Computed values

Calculations on the H atom occupying a grain-boundary interstice in hcp Ru, asymmetric 70° boundary, (10 -6 -4 1)/(8 -6 -2 -9) (MLFF-screened site, rank 102 out of 112 counting from the most stable, areal solute concentration 0.99 atoms/nm²) with RPBE (remark: not checked against measurements) yield a solute segregation energy with respect to the most stable solute site in bulk Ru (negative for attraction) of 0.38 eV.

Calculations on the gas-phase dissociative ionization e⁻ + SnMe3(dmae) → SnMe2(dmae)⁺ + CH3 + 2 e⁻ (dmae: 2-dimethylaminoethoxo) with r2SCAN-D4//ωB97X-D3(BJ) (remark: not checked against measurements) yield a thermochemical onset at 0 K of 7.54 eV.

With r2SCAN+rVV10, we obtain for a vacuum-separated HfO2 (111) slab containing 5 cation layers and constructed from the monoclinic structure (space group P21/c) (biaxial strain ε = +3%, bare surfaces) (remark: not checked against measurements; the k-mesh can miss a band edge) an average bulk-based EA of the two surfaces of 2.73 eV.

With r2SCAN on HSE06 geometries, we obtain for a complex of interstitial fluorine and an arsenic-on-silicon substitution in quartz (silica) in P3221 (charge +1, spin 1/2, about C1 symmetry, nucleus: O with 1 As at 1.68 Å and 1 Si at 1.68 Å, 2.38 Å from the atom with the most spin) (remark: in a test radical the isotropic part was over 25% off the all-electron value) an isotropic hyperfine interaction with the oxygen-17 nucleus of -4.12 MHz and an A_dip(¹⁷O) (A∥ = A_iso + 2A_dip) of -8.86 MHz.

With ωB97M-V//ωB97X-D3(BJ), we obtain for the gas-phase dissociative ionization e⁻ + LaS → La + S⁺ + 2 e⁻ (remark: not checked against measurements; includes a large, rough spin-orbit shift; an atom's spin-orbit lowering may be too small) a thermochemical onset at 0 K of 15.99 eV.

With HSE06 hybrid DFT, we obtain for a complex of a zinc-on-gallium antisite defect and a magnesium-on-zinc substitution in IGZO in P2/m (Ga and Zn ordered in rows, charge 0, spin 1/2, about C1 symmetry, nucleus: Ga with 5 O at 1.88 to 2.00 Å, 1.94 Å from the atom with the most spin) (remark: the isotropic part lacks core polarization) a principal value of A(⁶⁹Ga) closest to zero of -64.7 MHz, an intermediate-magnitude principal value of the ⁶⁹Ga hyperfine tensor of -67.1 MHz and a ⁶⁹Ga A-tensor eigenvalue of largest magnitude of -69.0 MHz.

Calculations on Si_Al at the Σ5(310)[001] STGB in NiAl (CsCl structure) (with 1.29 solute atoms per square nanometre) with LAK + Landauer transport (remark: the same calculation in r2SCAN missed its lab check on pure metals' clean boundaries; may not be converged) yield an additional specific resistance due to the solute of 0.062 fΩ m², a RA product of 0.657 fΩ m², a mean electron reflection probability of 39.6 % and an areal Landauer conductance of 0.6028 ×10¹⁵ S/m².

With r2SCAN meta-GGA, we obtain for 4H-SiC (P63mc) with Sn on 6.25% of the C sites (3.0×10²¹ cm⁻³) (periodic array of neutral dopants, site beside 4 Si (hexagonal), at the undoped r2SCAN lattice, site symmetry 3m) (remark: not checked against measurements; another form is close in energy, and other methods may prefer it) a mean Sn nearest-neighbour bond length of 2.344 Å, a shortest bond length around Sn of 2.296 Å, a longest first-neighbour distance around the tin atom of 2.360 Å, a magnitude of the Sn off-centring from the lattice site of 0.03 Å, a mean bond distance between the atom to be replaced and its first neighbours in the perfect host crystal of 1.886 Å and an average linear lattice strain if the cell were allowed to relax of 2.273 %.